Computed values

crystal; space group; method; result
NiCuZn2; Cmmm; r²SCAN; "ε2^inter(0.5 eV) 44; ε2^inter(0.75 eV) 35; ε2^inter(1 eV) 12; ε2^inter(1.25 eV) 12; ε2^inter(1.5 eV) 15; ε2^inter(2 eV) 14"
orthorhombic Pd3AuGa2; Ibam; r²SCAN; "ε2^inter(0.5 eV) 35; ε2^inter(0.75 eV) 19; ε2^inter(1 eV) 9.4; ε2^inter(1.25 eV) 18; ε2^inter(1.5 eV) 31; ε2^inter(2 eV) 20"
monoclinic Zr8ON2; C2/m; r²SCAN; "ε2^inter(3 eV) 13; ε2^inter(5 eV) 7.8"
Sr2ZnGa4Ge3; P-4m2; r²SCAN; "ε2^inter(3 eV) 17; ε2^inter(5 eV) 6.5"
tetragonal Cu2Au5Ga; I4/mmm; r²SCAN; "ε2^inter(0.5 eV) 107; ε2^inter(0.75 eV) 67; ε2^inter(1 eV) 26; ε2^inter(1.25 eV) 14; ε2^inter(1.5 eV) 12; ε2^inter(2 eV) 10"
monoclinic Zr3CoAu; C2/m; r²SCAN; "ε2^inter(0.5 eV) 81; ε2^inter(0.75 eV) 61; ε2^inter(1 eV) 46; ε2^inter(1.25 eV) 39; ε2^inter(1.5 eV) 36; ε2^inter(2 eV) 25"
cubic LaBi3; Pm-3m; r²SCAN+rVV10; "ε2^inter(0.5 eV) 28; ε2^inter(0.75 eV) 32; ε2^inter(1 eV) 44; ε2^inter(1.25 eV) 34; ε2^inter(1.5 eV) 38; ε2^inter(2 eV) 25"
orthorhombic InTeS; Cmcm; r²SCAN+rVV10; "ε2^inter(3 eV) 9.5; ε2^inter(5 eV) 9.2"
TiVSb; Pmmn; r²SCAN; "ε2^inter(3 eV) 12; ε2^inter(5 eV) 10"
monoclinic La8Ga2Si; C2/m; r²SCAN; "ε2^inter(0.5 eV) 87; ε2^inter(0.75 eV) 59; ε2^inter(1 eV) 46; ε2^inter(1.25 eV) 38; ε2^inter(1.5 eV) 32; ε2^inter(2 eV) 25"
rhombohedral Y3Pd2Zn7; R-3m; r²SCAN; "ε2^inter(0.5 eV) 134; ε2^inter(0.75 eV) 70; ε2^inter(1 eV) 40; ε2^inter(1.25 eV) 23; ε2^inter(1.5 eV) 14; ε2^inter(2 eV) 8.0"
tetragonal La2Rh3AgSb4; P-4m2; r²SCAN; "ε2^inter(0.5 eV) 44; ε2^inter(0.75 eV) 29; ε2^inter(1 eV) 27; ε2^inter(1.25 eV) 19; ε2^inter(1.5 eV) 14; ε2^inter(2 eV) 12"
tetragonal Ba2Pt3AuBi4; P-4m2; r²SCAN+rVV10; "ε2^inter(0.5 eV) 56; ε2^inter(0.75 eV) 38; ε2^inter(1 eV) 23; ε2^inter(1.25 eV) 23; ε2^inter(1.5 eV) 20; ε2^inter(2 eV) 14"
rhombohedral V3W3Ge2; R32; r²SCAN; "ε2^inter(0.5 eV) 52; ε2^inter(0.75 eV) 51; ε2^inter(1 eV) 42; ε2^inter(1.25 eV) 36; ε2^inter(1.5 eV) 37; ε2^inter(2 eV) 34"
tetragonal Rh2TiSb; I4/mmm; r²SCAN; "ε2^inter(0.5 eV) 33; ε2^inter(0.75 eV) 31; ε2^inter(1 eV) 27; ε2^inter(1.25 eV) 21; ε2^inter(1.5 eV) 24; ε2^inter(2 eV) 23"
tetragonal SrTiPt2Zn; I-4m2; r²SCAN; "ε2^inter(0.5 eV) 60; ε2^inter(0.75 eV) 36; ε2^inter(1 eV) 28; ε2^inter(1.25 eV) 13; ε2^inter(1.5 eV) 16; ε2^inter(2 eV) 16"
Mg3Zn4Ga4; Immm; r²SCAN; "ε2^inter(0.5 eV) 76; ε2^inter(0.75 eV) 41; ε2^inter(1 eV) 20; ε2^inter(1.25 eV) 15; ε2^inter(1.5 eV) 16; ε2^inter(2 eV) 54"
cubic ScCo3C; Pm-3m; r²SCAN; "ε2^inter(0.5 eV) 23; ε2^inter(0.75 eV) 21; ε2^inter(1 eV) 13; ε2^inter(1.25 eV) 12; ε2^inter(1.5 eV) 12; ε2^inter(2 eV) 24"
orthorhombic In7Bi3; Cmmm; r²SCAN+rVV10; "ε2^inter(0.5 eV) 213; ε2^inter(0.75 eV) 113; ε2^inter(1 eV) 74; ε2^inter(1.25 eV) 52; ε2^inter(1.5 eV) 37; ε2^inter(2 eV) 18"
CaAu6Si2; P4/mmm; r²SCAN; "ε2^inter(0.5 eV) 48; ε2^inter(0.75 eV) 31; ε2^inter(1 eV) 25; ε2^inter(1.25 eV) 28; ε2^inter(1.5 eV) 29; ε2^inter(2 eV) 17"
rhombohedral CaIn2N2; R-3m; r²SCAN; "ε2^inter(0.5 eV) 8.4; ε2^inter(0.75 eV) 6.1; ε2^inter(1 eV) 5.2; ε2^inter(1.25 eV) 5.4; ε2^inter(1.5 eV) 6.5; ε2^inter(2 eV) 11"
BaPdSi4; C2/m; r²SCAN; "ε2^inter(3 eV) 15; ε2^inter(5 eV) 9.1"
rhombohedral Bi6SbO12; R-3; r²SCAN; "ε2^inter(0.5 eV) 4.4; ε2^inter(0.75 eV) 2.1; ε2^inter(1 eV) 0.55; ε2^inter(1.25 eV) 1.5; ε2^inter(1.5 eV) 1.1; ε2^inter(2 eV) 0.56"
hexagonal LaCdTl; P63/mmc; r²SCAN; "ε2^inter(3 eV) 12; ε2^inter(5 eV) 6.1"
monoclinic Hf2Ni3Cu4; C2/m; r²SCAN; "ε2^inter(0.5 eV) 105; ε2^inter(0.75 eV) 85; ε2^inter(1 eV) 60; ε2^inter(1.25 eV) 42; ε2^inter(1.5 eV) 32; ε2^inter(2 eV) 19"
YRuSi2; P21/m; r²SCAN; "ε2^inter(3 eV) 14; ε2^inter(5 eV) 9.6"
cubic Cu8SeS5; F-43m; r²SCAN; "ε2^inter(0.5 eV) 53; ε2^inter(0.75 eV) 62; ε2^inter(1 eV) 21; ε2^inter(1.25 eV) 3.8; ε2^inter(1.5 eV) 1.3; ε2^inter(2 eV) 0.97"
Ta2NbRh; Fm-3m; r²SCAN; "ε2^inter(0.5 eV) 48; ε2^inter(0.75 eV) 51; ε2^inter(1 eV) 70; ε2^inter(1.25 eV) 77; ε2^inter(1.5 eV) 39; ε2^inter(2 eV) 59"
SrLa2Pt9; R-3m; r²SCAN; "ε2^inter(3 eV) 13; ε2^inter(5 eV) 7.6"
orthorhombic Zr3Cu; Imm2; r²SCAN; "ε2^inter(3 eV) 15; ε2^inter(5 eV) 8.6"
V3Rh; Cmcm; r²SCAN; "ε2^inter(0.5 eV) 98; ε2^inter(0.75 eV) 95; ε2^inter(1 eV) 88; ε2^inter(1.25 eV) 64; ε2^inter(1.5 eV) 52; ε2^inter(2 eV) 31"
cubic Pt3Au; Pm-3m; r²SCAN; "ε2^inter(0.5 eV) 109; ε2^inter(0.75 eV) 61; ε2^inter(1 eV) 39; ε2^inter(1.25 eV) 32; ε2^inter(1.5 eV) 25; ε2^inter(2 eV) 18"